Calculated properties

When monoclinic HPbS (P21/c) is calculated with r2SCAN+rVV10, the closest H–H contact distance is 0.75 angstrom and the minimum Pb–S interatomic distance is 2.66 angstrom.
We ran r²SCAN on ThGeO4 (I41/a) and found that its minimum Ge–O interatomic distance is 1.77 angstrom and its minimum Th–O interatomic distance is 2.39 angstrom.
We ran r²SCAN on tetragonal CuMg30NbO32 (P4/mmm) and found that its minimum Nb–O interatomic distance is 1.98 angstrom, its minimum Mg–O interatomic distance is 2.02 angstrom and its minimum Cu–O interatomic distance is 2.21 angstrom.
We ran r2SCAN+U on tetragonal AlCuGaO4 (P4122) and found that its minimum Ga–O interatomic distance is 1.84 angstrom, its minimum Al–O interatomic distance is 1.85 angstrom and its minimum Cu–O interatomic distance is 1.97 angstrom.
When tetragonal AuBi4Pd3Sr2 (P-4m2) is calculated with r2SCAN+rVV10, the minimum Pd–Bi interatomic distance is 2.68 angstrom, the minimum Au–Bi interatomic distance is 2.82 angstrom and the minimum Sr–Pd interatomic distance is 3.55 angstrom.
When tetragonal Al3Ti4Zn (P4/mmm) is calculated with r²SCAN, the minimum Ti–Zn interatomic distance is 2.79 angstrom, the closest Al–Al contact distance is 2.81 angstrom and the closest Ti–Ti contact distance is 2.81 angstrom.
When tetragonal ordered Zr3In0.25Al0.75 (P4/mmm) is calculated with r²SCAN, the minimum Zr–Al interatomic distance is 3.08 angstrom, the closest Zr–Zr contact distance is 3.08 angstrom and the minimum Zr–In interatomic distance is 3.11 angstrom.
When rhombohedral Fe9YZr2 (R-3m) is calculated with r²SCAN, the closest Fe–Fe contact distance is 2.47 angstrom, the minimum Zr–Fe interatomic distance is 2.89 angstrom and the minimum Y–Fe interatomic distance is 2.91 angstrom.
When PdCuAu (I4mm) is calculated with r²SCAN, the minimum Pd–Cu interatomic distance is 2.58 angstrom and the minimum Cu–Au interatomic distance is 2.65 angstrom.
When monoclinic Br8Ca2MgPb (P2/m) is calculated with r2SCAN+rVV10, the minimum Mg–Br interatomic distance is 2.67 angstrom, the minimum Ca–Br interatomic distance is 2.88 angstrom and the minimum Pb–Br interatomic distance is 2.98 angstrom.
We ran r²SCAN on orthorhombic Au4InMg (Cmmm) and found that its closest Au–Au contact distance is 2.85 angstrom, its minimum Au–In interatomic distance is 2.88 angstrom and its minimum Mg–Au interatomic distance is 2.88 angstrom.
When rhombohedral B2Ca2Pd6PtSr (R-3m) is calculated with r²SCAN, the minimum Pd–B interatomic distance is 2.15 angstrom, the minimum Pd–Pt interatomic distance is 2.82 angstrom, the minimum Sr–Pd interatomic distance is 3.14 angstrom and the minimum Ca–Pd interatomic distance is 3.21 angstrom.
We ran r²SCAN on NbFe3B2 (Cmmm) and found that its minimum Fe–B interatomic distance is 2.01 angstrom and its minimum Nb–B interatomic distance is 2.73 angstrom.
When C20H14F4I2N2O4 (P-1) is calculated with r2SCAN+rVV10, the minimum C–H interatomic distance is 1.08 angstrom, the minimum C–O interatomic distance is 1.21 angstrom, the minimum C–F interatomic distance is 1.34 angstrom, the minimum C–N interatomic distance is 1.34 angstrom, the closest C–C contact distance is 1.38 angstrom and the minimum C–I interatomic distance is 2.10 angstrom.
When monoclinic Au5F21Y2 (P2/c) is calculated with r²SCAN, the minimum Au–F interatomic distance is 1.90 angstrom and the minimum Y–F interatomic distance is 2.15 angstrom.
We ran r²SCAN on tetragonal PrRuSi (P4/nmm) and found that its minimum Ru–Si interatomic distance is 2.42 angstrom and its minimum Pr–Ru interatomic distance is 3.09 angstrom.